Computed values

Crystal & Case & Functional & d(Si–Cl) for the bond broken by the reaction [Å] & Mayer bond index of the Si-Cl bond that the reaction cleaves & d(Al–C) for the bond broken by the reaction [Å] & Mayer bond index of the Al-C bond that the reaction cleaves & d(Si–C) for the bond formed by the reaction [Å] & Mayer bond order (MBO) of the Si–C bond created during the reaction \\
\hline
gas-phase SiHCl(CH₃)₂···Al(CH₃)₃ adduct formed prior to ligand exchange to SiH(CH₃)₃ and Al(CH₃)₂Cl & S = 0 & ωB97X-D3(BJ) & 2.11 & 0.95 & 1.97 & 1.04 & 3.90 & 0.00 \\